{"compound": "monazite-type neodymium orthoarsenate", "method": "DFT-r2SCAN", "remark": "4f levels left out", "pressure coefficient of the band gap dE_g/dP [meV/GPa]": 37.7, "calculated volumetric deformation potential of the energy gap [eV]": -4.35, "calculated logarithmic volume derivative of the minimum direct bandgap [eV]": -5.06, "B [GPa]": 115}
{"compound": "Pd8Pt2Bi intermetallic", "space_group": "C2/m, No. 12", "method": "DFT-r2SCAN", "ωp [eV]": 3.15, "Fermi-surface rms average of vF [×10⁵ m/s]": 2.27, "resistivity–mean free path product (ρλ) [×10⁻¹⁶ Ω m²]": 13.6, "lowest plasma frequency ωp [eV]": 2.76, "maximum Drude plasma frequency [eV]": 3.47, "ρ0λ along the best axis [×10⁻¹⁶ Ω m²]": 11.8}
{"compound": "Sr2IrN2", "space_group": "I4/mmm", "method": "DFT-r2SCAN", "net magnetization [μB per atom]": 0.00}
{"compound": "V2MnCoIr2Al2", "space_group": "P-4m2, No. 115", "method": "DFT-r2SCAN", "DOS(EF) [per eV per atom]": 0.49}
{"compound": "CrZn6 intermetallic", "space_group": "Fm-3m, No. 225", "method": "DFT-r2SCAN", "bare intraband plasma frequency ħω_p [eV]": 4.24, "lowest plasmon energy [eV]": 12.82, "−ε′/ε″ (633 nm)": 0.11, "solar energy absorption of an opaque layer [%]": 36, "visible light transmittance of a 10 nm film [%]": 16, "average interband ε₂ between 800 and 2500 nm": 38}
{"compound": "SrRuSi3 (strontium ruthenium silicide)", "space_group": "I4mm, No. 107", "method": "DFT-r2SCAN", "4d-projected local density of states at the Fermi level per eV per strontium atom": 0.31, "4d-projected local density of states at the Fermi level per eV per ruthenium atom": 0.64, "3p-projected local density of states at the Fermi level per eV per silicon atom": 0.26}
{"compound": "KTl2S2 (potassium thallium sulfide)", "space_group": "R-3m, No. 166", "method": "r2SCAN+rVV10", "formation energy from the elements [eV atom⁻¹]": -0.69}
{"compound": "SrAg2P4O12", "space_group": "P4/nbm", "method": "r2SCAN shifted to the HSE06 gap", "zero-frequency electronic refractive index": 1.66, "high-frequency relative permittivity": 2.76, "refractive index at 589 nm": 1.67, "long-wavelength birefringence": 0.023, "birefringence Δn at 589 nm": 0.024, "Abbe number": 69}